Computed values

(001) N1 Ni5 surface (space group I4/m), spin-restricted
functional: r²SCAN
γ_surf: 1.86 J m⁻²

(10-16) Co1 Fe2 Sb3 surface (space group P63/mmc)
functional: r²SCAN
γ_surf: 0.98 J m⁻²

(100) Mn1 Na1 O4 V1 surface (space group Pnma)
functional: r2SCAN+U+rVV10
γ_surf: 0.93 J m⁻²

Hf4VC3S2 (space group P-3m1), (0001) surface
functional: GGA-PBEsol
γ_surf: 1.45 J m⁻²

(102) B2 Mg1 O4 surface (space group P21/c)
functional: r²SCAN
γ_surf: 1.09 J m⁻²

(10-10) Bi1 Br1 Hg3 Se4 surface (space group P63mc)
functional: r2SCAN+rVV10
remark: perhaps lowered by a distortion
γ_surf: 0.48 J m⁻²

(11-20) Nb2 O9 V4 surface (space group P3c1)
functional: r²SCAN
γ_surf: 1.59 J m⁻²

Ni3CdZn4 (space group I-42m), (110) surface, no spin
functional: r2SCAN+rVV10
remark: perhaps lowered by a distortion
γ_surf: 0.38 J m⁻²

(01-12) Ag1 Bi1 Hg1 Sn1 Sr2 surface (space group P3m1)
functional: r2SCAN+rVV10
remark: perhaps lowered by a distortion
γ_surf: 0.73 J m⁻²

(010) Ca3 S5 Zn2 surface (space group Pmn21)
functional: r²SCAN
γ_surf: 0.48 J m⁻²

(10-11) Ba1 Be3 O4 surface (space group P-62c)
functional: r²SCAN
γ_surf: 1.20 J m⁻²

FeGeSi (space group Cmce), (311) surface, no spin
functional: r²SCAN
γ_surf: 1.65 J m⁻²